{"formula": "cubic nickel disilicide (NiSi₂)", "sg": "Fm-3m", "case": "neutral C interstitial, calculated in a cell of 24 atoms", "xc": "AM05", "D(E) averaged from about 0.4 eV below to about 0.4 eV above E_F [states/eV per atom]": 0.271}
{"formula": "trigonal TiSnS₂Te₂", "sg": "P3m1", "case": "neutral S vacancy (next to 3 Ti), calculated in a cell of 24 atoms", "xc": "PBE+D3(BJ)", "D(E) averaged from about 0.4 eV below to about 0.4 eV above E_F [states/eV per atom]": 0.670}
{"formula": "tetragonal RhCuAl₂", "sg": "P4/mmm", "case": "neutral Rh antisite on the Cu site, calculated in a cell of 32 atoms", "xc": "PBE", "D(E) averaged from about 0.4 eV below to about 0.4 eV above E_F [states/eV per atom]": 0.341}
{"formula": "orthorhombic PdAg₂ZnAl₄", "sg": "Amm2", "case": "(0 1 0) face, slab thickness = 5.9 Å", "xc": "PBEsol", "D(E) averaged from about 0.2 eV below to about 0.2 eV above E_F [states/eV per atom]": 0.293}
{"formula": "monoclinic antimony(III) sulfide (Sb₂S₃)", "sg": "C2/m", "case": "2D form, N = 2 layers", "xc": "SCAN", "VBM depth below vacuum [eV]": 6.06}
{"formula": "CuAu-type NaBi", "case": "neutral O interstitial, calculated in a cell of 32 atoms", "xc": "PBEsol", "maximum host-atom displacement [Å]": 0.319}
{"formula": "orthorhombic PdSn₄", "sg": "Ccce", "case": "(1 1 0) face, slab thickness = 8.4 Å", "xc": "PBEsol", "D(E) averaged from about 0.2 eV below to about 0.2 eV above E_F [states/eV per atom]": 0.450}
{"formula": "monoclinic ordered GaTe₀.₂₅Se₀.₇₅", "sg": "P2/m", "case": "2D form, 1 ML", "xc": "HSEsol", "remark": "doubtful", "VBM depth below vacuum [eV]": 5.96}
{"formula": "antifluorite Li2S", "sg": "Fm-3m", "case": "(110) surface, 10.1 Å film", "xc": "PBEsol", "VBM depth below vacuum [eV]": 5.39}
{"formula": "AgCu2Al3O6", "sg": "C2/m", "case": "(100) surface, 19.4 Å film", "xc": "PBEsol", "VBM depth below vacuum [eV]": 5.59}
{"formula": "rhombohedral AlBSb₂", "sg": "R3m", "case": "Zn at the B position, 1 out of 7", "xc": "LDA", "substitutional energy [eV]": -1.76}
{"formula": "NbZrN2", "sg": "P-6m2", "case": "(11-20) surface, 9.1 Å film", "xc": "r²SCAN", "remark": "doubtful: it includes the strain energy of another functional's geometry", "surface energy σ [J/m2]": 2.50}
{"formula": "tetragonal CuCd₂GaSe₄", "sg": "I-42m", "case": "Pb at the Ga position, 1 out of 4", "xc": "MACE-MPA-0 (machine-learned potential)", "substitutional energy [eV]": 1.11}
{"formula": "rhombohedral GeSb₂Se₄", "sg": "R-3m", "xc": "r²SCAN", "remark": "doubtful", "D(E) averaged from about 0.2 eV below to about 0.2 eV above E_F [states/eV per atom]": 0.329}
{"formula": "cubic ordered Ga₀.₂₅Al₀.₇₅N", "sg": "P-43m", "case": "Si at the N position, 1 out of 16", "xc": "PBEsol", "cell length a [Å]": 4.483, "doped-site bond distance d_avg, averaged over the 4 nearest neighbours [Å]": 2.263, "volume change per atom [%]": 5.278}
{"formula": "InCu3O2", "sg": "R-3m", "case": "(0001) surface, 9.8 Å film", "xc": "PBEsol", "surface energy σ [J/m2]": 0.30}